r2SCAN predicts that Ag2MnPbTe4 (I-42m) (on the lattice of Ag2HgPbTe4) has a density of states within about 0.2 eV of the Fermi level of 0.446 states/eV per atom, a spin polarisation near the Fermi level of 18.60 % and a largest spin moment on one atom of 4.371 μB.

WC predicts that BaCuSn (P4/nmm) (on the lattice of CaCuSn) has a calculated band gap of 0.00 eV.

PET-OMat-S (machine-learned potential) predicts that Hf2Nb2Ga (I4/mmm) has an elastic constant C44 of 54.50 GPa, a Poisson's ratio (Hill average) of 0.336, a longitudinal speed of sound in a polycrystal of 4.194 km/s, a transverse speed of sound in a polycrystal of 2.082 km/s and an elastic Debye temperature of 260.0 K.

PET-MAD-S 1.6+D3(BJ) (machine-learned potential) predicts that ordered Sc0.2Al0.8N (I-4m2) (-2.25% uniaxial strain along [100]) has a mean lattice thermal conductivity at 300 K of 109.9 W/(m K), a lattice thermal conductivity across the c axis at 300 K of 141.6 W/(m K) and a mean lattice thermal conductivity at 300 K with a single isotope of each element of 110.0 W/(m K).

SevenNet-l3i5 (machine-learned potential) predicts that HfNi2B2 (I4/mmm) has a bulk modulus of 206 GPa.

LDA gives ordered Ba0.5Ca0.5 (Pm-3m) a density of states within about 0.2 eV of the Fermi level of 1.629 states/eV per atom and a mean Fermi velocity of 2.615 10⁵ m/s.

mBJ predicts that LiSr2AuO4 (P4/mmm) has a calculated smallest direct gap of 2.587 eV.

AM05 predicts that CaPd2AgZn2 (P-3m1) has a density of states within about 0.2 eV of the Fermi level of 0.404 states/eV per atom.